Simulation summary

The (101) face of Ca-Sc-Pt compound CaSc2Pt3 in P4/mmm (d_slab = 12.4 Å) was studied in r2SCAN+SOC (remark: doubtful: it includes the strain energy of another functional's geometry), where its surface energy equals 1.61 J/m2.
The (010) face of strontium iridium copper silicide Sr2Ir2CuSi3 in Amm2 (d_slab = 4.2 Å) was studied in DFT (LDA) (remark: doubtful: it includes the strain energy of another functional's geometry), where its surface energy equals 1.64 J/m2.
cubic CaF2(311) surface (d_slab = 21.2 Å) was studied in DFT (PBEsol), where its surface energy equals 0.99 J/m2. Measurements on CaF2 (Fm-3m) find a surface energy of 0.45 J/m² (298 K).
The (110) surface of Sr2Zn3 in Cmce (5.0 Å film) was studied in DFT (r2SCAN), where its surface energy equals 0.59 J/m2.
SrHOBr(010) surface in C2/m (d_slab = 10.6 Å) was studied in hybrid DFT (HSE06), where its surface energy equals 0.39 J/m2.
Within DFT (r2SCAN), IrSbTe(001) surface in P213 (d_slab = 12.8 Å) is found to have a surface energy of 1.06 J/m2.
The (100) face of tantalum nickel silicide Ta2NiSi2 in C2/m (d_slab = 8.3 Å) was studied in MACE-MPA-0 (machine-learned potential), where its surface energy equals 2.58 J/m2.
ordered Sn0.8Ge0.2Te(100) surface in I4 (d_slab = 9.8 Å) was studied in DFT (LDA) (remark: doubtful: it includes the strain energy of another functional's geometry), where its surface energy equals 0.36 J/m2.